amorphous gallium zinc oxide (1:5 Ga:Zn) with one O replaced by F, fourfold O site in the pristine host, with Ga at 1.87 Å and Zn at 2.02, 2.03 and 2.12 Å
functional: HSE06
remark: a learned potential made the glass; not checked against measurements; one site in one model; includes a lasting rearrangement of the glass
energy of reaction of ½F2 with the oxygen vacancy of charge 0 to give a filled site of charge +1 (Fermi level at the bottom of the conduction band, negative if energetically favourable): -4.94 eV
energy of reaction of ½F2 with the oxygen vacancy of charge +2 to give a filled site of charge +1 (Fermi level at the bottom of the conduction band, negative if energetically favourable): -5.03 eV

substitutional chlorine impurity (Cl_O) in amorphous InGaZnO4 prepared by melt quenching at 270 K/ps, O site, original bond lengths 1.84 Å (Ga), 2.05 Å (Zn), 2.14 Å (In), 2.18 Å (Zn)
functional: DD-PBE0
remark: a learned potential made the glass; not checked against measurements; one site in one model; includes a lasting rearrangement of the glass
energy of reaction of ½Cl2 with the oxygen vacancy of charge 0 to give a filled site of charge +1 (Fermi level at the bottom of the conduction band, negative if energetically favourable): -1.47 eV
energy of reaction of ½Cl2 with the oxygen vacancy of charge +2 to give a filled site of charge +1 (Fermi level at the bottom of the conduction band, negative if energetically favourable): -3.44 eV